Compound, Space group, System, Theory, Nearest-neighbor O–O distance [Å], O–O stretching force constant for the nearest O neighbor [eV/Å²], Pair distance r(O–O) for the 2nd closest O atom [Å], O–O stretching force constant for the 2nd nearest O neighbor [eV/Å²]
monoclinic HfO2, No. 14, O site with CN = 3, DFT (r2SCAN), 2.52, 4.9, 2.56, 4.6
monoclinic ZrO2, No. 14, O site with CN = 3, hybrid DFT (HSE06), 2.53, 4.7, 2.59, 4.5